Calculated properties

When Ni5O6 (space group C2/m, #12) is calculated with HSE06, the calculated band gap is 1.9 eV. When Cu16Zn8Sn8OTe7Se24 (space group P1, #1) is calculated with HSEsol, the calculated band gap is 0.6 eV. We ran HSE06 on In2O3 (indium oxide) (space group R-3, #148) and found that its calculated band gap is 2.5 eV. Measurements on In2O3 (cubic, Ia-3) find a band gap of 2.8 eV. When tetragonal silver gallium sulfide is calculated with HSE06+D3, the calculated band gap is 2.4 eV. As measured, AgGaS2 (I-42d) has a band gap of 2.56 eV.